Computed values

PET-MAD-S 1.6 (machine-learned potential) predicts that Sc (R-3m) (+2% biaxial strain in the (0001) plane, other dimensions held) has an energy relative to the unstrained cell of 7.473 meV/atom and a mean in-plane stress, positive in tension of 2.308 GPa.
DFT (PBE) predicts that Ge$_{3}$N$_{8}$Sn$_{3}$ (Pm) (biaxially strained by +0.75% in the (100) plane) has an energy relative to the unstrained cell of 0.726 meV/atom and a mean in-plane stress, positive in tension of 1.348 GPa.
DFT (PBEsol) predicts that a sheet of VCrCl6 (+1% uniaxial strain in its plane, at right angles to a shortest lattice vector) (remark: doubtful: the cells may differ in a second way, such as a distortion that only some of them made, so their differences needn't come from the stated change) has an energy relative to the unstrained cell of -0.001 meV/atom and a uniaxial stress, positive in tension of 0.394 N/m.
DFT (PBEsol) gives MnFe$_{5}$Ni$_{6}$ intermetallic (P4/mmm) ((001) biaxial strain, ε$_{∥}$ = -3%, ε$_{⊥}$ = 0) (remark: doubtful) an energy relative to the unstrained cell of 30.23 meV/atom.
PET-MAD-S 1.6+D3(BJ) (machine-learned potential) predicts that the bismuth telluride Bi$_{8}$Te$_{9}$ (R-3m) (biaxially strained by +2.25% in the (0001) plane) has an energy relative to the unstrained cell of 4.801 meV/atom and a mean in-plane stress, positive in tension of 0.959 GPa.
MACE-MPA-0 (machine-learned potential) predicts that WMoO6 (Amm2) (+1.12% shear strain between [010] and [001]) has an energy relative to the unstrained cell of 0.156 meV/atom and a shear stress of 0.297 GPa.
PET-OMAD-S (machine-learned potential) gives In4PAs3 (P-43m) (+1.6% uniaxial strain along [111], other dimensions held) an energy relative to the unstrained cell of 2.270 meV/atom and a uniaxial stress, positive in tension of 1.630 GPa.
SevenNet-l3i5 (machine-learned potential) predicts that Ge$_{3}$N$_{8}$Si$_{2}$Sn (Pm) ((001) biaxial strain, ε$_{∥}$ = +3.6%, ε$_{⊥}$ = 0) has an energy relative to the unstrained cell of 32.81 meV/atom and a mean in-plane stress, positive in tension of 11.10 GPa.
DFT (PBE) gives rutile TiO2 (P42/mnm) (+2.25% biaxial strain in the (001) plane, other dimensions held) an energy relative to the unstrained cell of 12.43 meV/atom and a mean in-plane stress, positive in tension of 8.208 GPa.
GFN1-xTB (tight binding) gives Ti6CN5 (P2/m) (-3% uniaxial strain along [010]) an energy relative to the unstrained cell of 7.621 meV/atom and a uniaxial stress, positive in tension of -9.366 GPa.
DFT-LDA gives wurtzite aluminium arsenide (P6$_{3}$mc) (biaxially strained by -3% in the (0001) plane) an energy relative to the unstrained cell of 22.53 meV/atom and a mean in-plane stress, positive in tension of -5.481 GPa.
PET-MAD-S 1.6 (machine-learned potential) gives the aluminum scandium nitride AlSc$_{2}$N$_{3}$ (Immm) (+1% uniaxial deformation along [001], cell otherwise fixed) an energy relative to the unstrained cell of 1.541 meV/atom and a uniaxial stress, positive in tension of 4.678 GPa.